First-principles data

When filled skutterudite ThFe4P12 is calculated with r2SCAN, the first-neighbor distance r(Fe–P) is 2.24 Å and the first-neighbor distance r(Th–P) is 2.98 Å. We ran r2SCAN on BaFe2As2 (space group I4/mmm) and found that its first-neighbor distance r(Fe–As) is 2.45 Å and its first-neighbor distance r(Ba–As) is 3.44 Å.